Calculations on intermetallic DyCu4Hg [#216] with r2SCAN meta-GGA yield a density of 11.30 g/cm³, an energy above competing phases of -36 meV/atom and a states at Fermi level of 0.45 per eV per atom.